compound; space group; system; method; remark; top zone-centre optical mode [cm^-1]
CsCl-type MgPd; Pm-3m; uniaxially strained by +3% along [001]; AM05; without LO-TO splitting; 258